First-principles data

compound	symmetry	theory	formation energy from the elements [eV atom⁻¹]	experiment
AlF4Tl	P4/mmm	rev-vdW-DF2	-3.10	-
Er8O18Rb6	P-1	r2SCAN0	-2.86	-
pyrite-type IrO2	-	r²SCAN	-0.87	IrO2 (P42/mnm): formation enthalpy = -241.5 kJ/mol, or -0.8343 eV/atom (298 K)
Cd6I3InSb4	R3	r²SCAN	-0.32	-
Hg3I2Te2	I213	r2SCAN+rVV10	-0.29	-
BaO24Sn3Sr4Ti8	Pmmm	r²SCAN	-3.03	-
Ba2Bi3	I-43d	r²SCAN	-0.72	-
GaMgOsTa	F-43m	r²SCAN	-0.23	-
Bi5Ho3Mg	P63/mcm	r²SCAN	-0.62	-
Bi6Nd14O15	P-4m2	r2SCAN+rVV10	-2.97	-
ordered Na2Ga0.5Al0.5TaO5	Pmc21	r²SCAN	-2.67	-
B4NiSm	Cmmm	r²SCAN	-0.58	-
ordered Sn0.25Ge0.75O2	Immm	r²SCAN	-1.79	-
AgIr3O8	Immm	r²SCAN	-0.71	-
InAlO3	P63/mmc	r2SCAN+rVV10	-2.61	-
CsO2V	I-42d	r2SCAN+U	-2.13	-
Be3Ni2Si	R-3m	r²SCAN	-0.35	-
Ga2Te	P41212	r2SCANh	-0.21	-
Au4O8Si	I41/a	r2SCANh	-0.59	-
Si4TaW	P4/mmm	r2SCAN+rVV10	-0.37	-
GeIn4Li4Na12Te12	I23	HSE06	-0.84	-
MoS6W2	P63/mcm	r2SCAN+rVV10	-0.94	-
O6UW	R-3	r2SCANh	-2.72	-
YVGe3	P63/mmc	r²SCAN	-0.52	-